Computed values

GFN1-xTB (tight binding) run on AgCu₈ (C2/m) finished: E − E(P-31m) = 1.21 meV per atom